DFT results

r2SCAN run on MgZn2SSe2 (I-4m2) finished: direction-averaged lattice contribution to the thermal conductivity at 300 K = 13.38 W/m-K, lattice thermal conductivity perpendicular to the c axis at 300 K = 14.96 W/m-K, Tr(κ_L)/3 at 300 K with zero isotopic mass variance = 14.05 W/m-K
HSE06 run on ordered Al0.25In0.25Ga0.5P0.75As0.25 (#8) finished: atomic volume = 22.2 Å^3/atom
r2SCAN run on chalcopyrite CuAlS2 (I-42d) finished: frequency of the highest optical mode at Γ in the computed cell = 442.0 cm^-1
vdW-DF2 run on CuZnIrTi (#216) finished: atomic volume = 15.1 Å^3/atom
MACE-MPA-0 (machine-learned potential) run on AlZnScO4 (#160) finished: bulk modulus K = 171 GPa
r2SCAN run on WV2Ta3 (#65) finished: min. optical phonon freq. at Γ (imag. as negative) = 105.7 cm^-1
r2SCAN run on ordered AgAlSeTe0.5S0.5 (#1), at 2 gigapascals finished: atomic volume = 24.1 Å^3/atom
PBEsol run on Cd4BeS2Te3 (#160) finished: min. optical phonon freq. at Γ (imag. as negative) = 20.02 cm^-1
r2SCAN run on Ag2AuMg4 (#166) finished: basal-plane resistivity due to electron-phonon scattering at 300 K = 5.390 μΩ-cm, ρ_c (phonon-limited, 300 K) = 11.52 μΩ-cm, e-ph coupling constant = 0.200, electronic mean free path ℓ at 300 K = 24.76 nm
r²SCAN+D3(BJ)-ATM run on ScKSe2 (#166) finished: min. optical phonon freq. at Γ (imag. as negative) = 113.5 cm^-1, relative permittivity ε_r (electronic contribution, averaged over directions) = 5.832, direction-averaged n(0) = 2.415, extraordinary minus ordinary refractive index = -0.447
HSE06 run on CdSnSeTe (#6), in the unit cell of SnGeSeTe finished: computed band gap = 0.00 eV
PBEsol run on AuKS2 (#127) finished: Debye temperature from elastic constants = 183.3 K